r2SCAN predicts that monoclinic Ag8 Se2 Te1 [Cm, #8] has a mean atomic volume of 21 Å3/atom.